DFT results

Compound, System, Method, Remark, ⁶⁷Zn NQCC (C_Q) [MHz]
amorphous In-Zn oxide (In:Zn = 1:2), "Zn atom (bonded to 4 O; 3.52 Å from the defect) at interstitial H (charge -1; as H on metal; nearest metals Zn at 1.6 Å, In at 1.8 Å, Zn at 2.4 Å, Zn at 2.9 Å and Zn at 3.1 Å)", LAK on r²SCAN geometries, such values missed their lab check; a learned potential made the glass; usually not the lowest form at this charge, 23.5
amorphous GaZnO_x (Ga/Zn = 1/1), "Zn atom (bonded to 4 O at 1.92 to 2.02 Å) (the higher in coupling of 2 such), pristine structure from quench run 4", r²SCAN with semicore states, "such values missed their lab check; a learned potential made the glass; the sign means little, as η is near 1", 15.1